Calculated properties

Ba₂Pd₃ZnGa₄ in P-4m2, tetragonal was studied in r2SCAN, where its ε2 at 0.5 eV excluding the intraband (Drude) term equals 83, its ε2 at 0.75 eV excluding the intraband (Drude) term equals 48, its ε2 at 1 eV excluding the intraband (Drude) term equals 34, its ε2 at 1.25 eV excluding the intraband (Drude) term equals 26, its ε2 at 1.5 eV excluding the intraband (Drude) term equals 23 and its ε2 at 2 eV excluding the intraband (Drude) term equals 16.
Within r²SCAN+rVV10, Nd₃S₂Br₅ in Pnma, orthorhombic is found to have a hole effective mass along b of 1.0 m0, an effective mass of holes in the a direction of 6.2 m0 and a hole eff. mass (c direction) of 6.6 m0.
Ru-99 Mossbauer data on ScZrRuGa in P4mm, tetragonal was studied in r2SCAN, where its Ru isomer shift δ (vs. Ru metal) equals -0.04 mm/s, its Ru Mössbauer quadrupole coupling constant e²qQ equals 0.21 mm/s, its Vzz(Ru) equals 2.75 ×10²¹ V/m² and its asymmetry parameter η of the Ru EFG tensor equals 0.00.
NaTlCa2F8 in Pmmm was studied in r2SCAN, where its number of electrons in occupied 6s states per Tl atom equals 0.6, its Tl 6s-band center vs. VBM (occupied states) equals -5.43 eV, its number of electrons in occupied 6p states per Tl atom equals 0.5, its Tl 6p-band center vs. VBM (occupied states) equals -3.46 eV, its number of electrons in occupied 2p states per F atom equals 5.7 and its F 2p-band center vs. VBM (occupied states) equals -1.96 eV.
Within r2SCAN, Mg₆In₅Sn in Immm, orthorhombic is found to have a calculated energy band gap of 0.00 eV.
Within HSE06, CuAu-type copper indium diselenide is found to have a calculated energy band gap of 0.71 eV. In experiments on CuInSe2 (tetragonal, I-42d), the band gap is 1.01 eV (direct).
Within HSE06, SrPaNb2O8 in I-4 is found to have a largest magnitude of the magnetisation integrated over one Pa-centred atomic sphere of 0.83 Bohr magnetons.
Within r2SCAN, LaRuPd₂Ga₄ in R-3m, rhombohedral is found to have an ε2 at 3 eV excluding the intraband (Drude) term of 11 and an ε2 at 5 eV excluding the intraband (Drude) term of 9.2.
Nd₃CuGeSe₇ in P6₃, hexagonal was studied in r²SCAN+rVV10, where its number of electrons in occupied 4p states per Se atom equals 4.6 and its Se 4p-band center vs. VBM (occupied states) equals -2.51 eV.
RbNaHgF₆ in P312, trigonal was studied in r2SCAN, where its density of states effective mass for electrons equals 12 m0, its effective DOS Nc (T = 300 K) equals 9.9e+20 per cm³, its energy difference from the first conduction band to the next with the same spin equals 0.00 eV, its exchange splitting between the conduction band minima of the two spin channels equals 4.30 eV, its effective mass (holes) equals 33 m0 and its density-of-states mass md* for holes equals 18 m0.
Within r²SCAN+rVV10, Pd₅InSe₂ in I4/mmm, tetragonal is found to have a (ρλ)_max (worst transport axis) of 58.5 ×10⁻¹⁶ Ω m².
Ba₂Sr₄Bi₃F₂ in I4/mmm, tetragonal was studied in r²SCAN+rVV10, where its average atomic basin volume of barium from Bader analysis equals 33.7 Å^3, its average atomic basin volume of strontium from Bader analysis equals 20.5 Å^3, its average atomic basin volume of bismuth from Bader analysis equals 59.9 Å^3 and its average atomic basin volume of fluorine from Bader analysis equals 16.7 Å^3.
Within r2SCAN, ZrPdCu in I4mm is found to have a modulus of elasticity in shear of 54.1 GPa, an elastic modulus of 145 GPa, a Poisson's ratio σ of 0.34, a mass density of 8.87 g/cm3, an inverse volume compressibility of 152 GPa and a universal elastic anisotropy (AU) of 1.5.
Na₃MoO₃F₃ in R3, rhombohedral was studied in r2SCAN, where its elastic stiffness C11 equals 93.9 GPa, its elastic stiffness C12 equals 39.3 GPa, its elastic stiffness C13 equals 32.4 GPa, its elastic stiffness C33 equals 71.3 GPa, its elastic stiffness C44 equals 28.1 GPa and its elastic stiffness C14 equals 2.3 GPa.
Within r²SCAN+rVV10, Rb₃PrAc₂S₆ in C2/m, monoclinic is found to have an enthalpy of formation of -2.16 eV atom⁻¹.
NiSnTeO6 in P-31c was studied in r²SCAN+U shifted to the HSE06 gap, where its calculated excess of the optical onset over the energy gap equals 0.65 eV, its lowest photon energy with direct absorption coefficient α_dir ≥ 10 μm⁻¹ equals 4.38 eV, its direct absorption coefficient at 589 nm equals 0.00 per μm and its photovoltaic efficiency limit of a 0.5 μm film from direct optical transitions equals 5.5 %.
Within r²SCAN+rVV10, C₁₃H₁₀ClI₂N in C2/c, monoclinic is found to have a me* of 1.80 m0.
Within r²SCAN+rVV10, CsNa₅Sb₂ in Immm, orthorhombic is found to have an average atomic basin volume of cesium from Bader analysis of 49.9 Å^3, an average atomic basin volume of sodium from Bader analysis of 14.1 Å^3 and an average atomic basin volume of antimony from Bader analysis of 89.0 Å^3.
Within r²SCAN+rVV10 shifted to the HSE06 gap, GdI₂Br in C2/m, monoclinic is found to have a static refractive index n(0) of 1.96, an electronic dielectric constant of 3.84, a refractive index at 589 nm of 2.02, a birefringence Δn at long wavelengths of 0.066, a refractive-index anisotropy at 589 nm of 0.079 and an Abbe no. of 21.
Sc2Co2In in Cmmm was studied in r2SCAN, where its optical dielectric constant (real part, 633 nm) equals 1.5 and its ε2 at 633 nm equals 17.
La2PdAu3Ge4 in P4mm was studied in r2SCAN, where its unscreened Drude plasma energy equals 4.45 eV, its lowest unscreened intraband plasma energy over electric-field directions equals 3.27 eV, its energy of the lowest plasmon mode equals 12.77 eV, its opaque-surface solar absorptance α_sol equals 42 %, its visible light transmittance of a 10 nm film equals 24 % and its width of the energy range where the principal components of Re ε differ in sign equals 0.00 eV.
La₃RhPdPtSn₃ in P-6, hexagonal was studied in r2SCAN, where its calculated energy band gap equals 0.00 eV.
PbMnO(BO₃) in Pnma, orthorhombic was studied in r²SCAN+U shifted to the HSE06 gap, where its calculated excess of the optical onset over the energy gap equals 0.49 eV, its lowest photon energy with direct absorption coefficient α_dir ≥ 10 μm⁻¹ equals 3.48 eV, its direct absorption coefficient at 589 nm equals 0.00 per μm and its photovoltaic efficiency limit of a 0.5 μm film from direct optical transitions equals 6.3 %.
Within HSE06, Li₂Fe(CO₃)(PO₄) in P-1, triclinic is found to have a calculated minimum direct band gap of 3.67 eV.